DFT results

formula; symmetry; method; high-frequency dielectric constant ε_∞ (r2SCAN)
calcite-type ScBO₃; R-3c, no. 167; r2SCAN; 3.63
monoclinic Cs2 Mg1 P2 S6; P2₁/c, no. 14; r2SCAN; 3.83
trigonal As1 Cd1 Li1 S1 Sr1; P-3m1, no. 164; r2SCAN; 6.76
tetragonal As2 Ca1 Si1; I-42d, no. 122; r2SCAN; 9.46